DFT results

HSE06 run on ferroelectric LiTaO3 in R3c, Mo on Li's site finished: ZPL of the conduction-band-to-defect transition (initial charge state +4) = 2.75 eV, relaxation energy for electron capture in charge state +4 = 1.12 eV, avg. phonon energy (e⁻ capture at q = +4) = 80 meV, lower bound on the Huang–Rhys factor S for electron capture in charge state +4 = 14.1, classical energy barrier to non-radiative electron capture by the defect in charge state +4 = 0.59 eV, E_em (radiative e⁻ capture, initial charge +4) = 1.63 eV
transition-state theory on HSE06-D3(BJ)//r2SCAN+rVV10 run on unpassivated Si(100) surface, p(2×2) reconstruction with buckled dimers, etch step SF6(g) → 3 F (each on 1 Si) + SF3 (on 1 Si) (SF6 breaking its S-F bond), 1.18 nm² surface cell (remark: not checked against measurements) finished: log10 of the rate in s⁻¹ at which a free site reacts over the barrier with the gas at 1 Torr, 25 °C = -4.6, log10 of the rate in s⁻¹ at which a free site reacts over the barrier with the gas at 1 Torr, 250 °C = -1.3, log10 of the rate in s⁻¹ at which a free site reacts over the barrier with the gas at 1 Torr, 600 °C = 0.7, lg(k/s⁻¹) at 25 °C, reactant already adsorbed = 1.7, lg(k/s⁻¹) at 250 °C, reactant already adsorbed = 6.5, lg(k/s⁻¹) at 600 °C, reactant already adsorbed = 9.1
rev-vdW-DF2 run on CH3C(CH)(O)C(CH)CH2* → CH3C(O)C(CH)CH2* + CH* on Ru(10-11) (remark: this method missed its lab check) finished: transition-state energy relative to the adsorbed reactant = 0.53 eV
G0W0 from r2SCAN + r2SCAN relaxation energies run on Si2ON2 in Cmc21, Nb on Si's site (remark: less sure for a partly filled d or f shell; a charge may not be stable; an unsure finite-size correction; the carriers may be the host's own; the host's gap may be too narrow; not converged with the cell's size; not checked against measurements) finished: E(-3/-2) - E_VBM = 7.10 eV
RPBE//r2SCAN+rVV10 run on pristine monoclinic HfO2(-111), ligand transfer O* + CF4 → O-CF3* + F*, which hands F to a top Hf atom (originally bonded to 6 O), 1.31 nm² surface cell (remark: not checked against measurements) finished: E_a from the adsorbed state = 1.98 eV, TS energy relative to separated reactants = 2.26 eV, backward reaction barrier = 3.33 eV, overall barrier (largest rise from any state to a later one) = 2.26 eV
r2SCAN-D4//PBE0-D3(BJ) run on gas-phase reaction Ga(mmp)3 → Ga(mmp)2 + mmp, mmp: 1-methoxy-2-methyl-2-propoxo (remark: not checked against measurements) finished: bond strength as the dissociation enthalpy at T = 298 K = 366.9 kJ mol⁻¹
rev-vdW-DF2 run on the reaction TiCpCl3* + SiCl3* → TiCpCl2* + SiCl4* on Si-terminated TiSi(210) (axes b < c < a) (remark: this method puts whole depositions too far uphill) finished: reaction energy with each species adsorbed separately = 1.23 eV
r2SCAN+rVV10 run on GaF3 on α-cristobalite SiO2(101) with 4.9 single silanols per nm², not dissociated, surface concentration 0.61E14 cm-2 (remark: this method missed its lab check) finished: electronic adsorption energy ΔE_ads, exothermic negative = -1.73 eV
RPBE on r2SCAN+rVV10 geometries run on one Nb atom on free-standing graphene with a divacancy whose 4 rim atoms are replaced by O (remark: the same calculation in r2SCAN+rVV10 missed its lab check; a lower state that displaces an atom of the sheet isn't counted) finished: binding energy at the most stable site, relative to the free atom (positive = bound) = 3.63 eV, energy at the most stable site relative to an adatom on the pristine sheet = -2.90 eV
transition-state theory on rev-vdW-DF2//r2SCAN+rVV10 (no better than guessing on published processes) run on bare Co(0001) surface versus a methylated amorphous SiO2 surface used to model SiOCH, with 2.8 Si-CH3 and 1.4 OH per nm², initial uptake of bis(ethylcyclopentadienyl)ruthenium after the inhibitor ethanol (100 Pa; a full layer wherever it stays), P_prec = 10 Pa (remark: this method missed its lab check on sticking probabilities; first steps on ideal surfaces, not a film's selectivity; one patch of a glass that a learned potential made; the limits are for a further step that takes 1 s or no time; the slab may have a lower form; this approach missed its lab check on selectivity; uptake on Co(0001) is rough; uptake on SiOCH is rough) finished: lower bound on the base-10 logarithm of the uptake rate on Co(0001) relative to SiOCH at 150 °C = -12.1, log10(uptake rate on Co(0001) / uptake rate on SiOCH) at 150 °C, upper limit = -9.2
r2SCAN with HSE06 band edges run on C in Fd-3m, interstitial Ru (remark: a lower state may be missing; not converged with the cell's size; such peaks were too low in GaN) finished: E_em (radiative e⁻ capture, initial charge +1) = 2.73 eV
RPBE//rev-vdW-DF2 run on BH3* dissociation to BH2* + H* on Cl/Rh(111) with 7.0 Cl atoms/nm², surface cell area 1.01 nm² (remark: any barrier to entering the layer is left out) finished: E_TS relative to the gas-phase reactant = -0.69 eV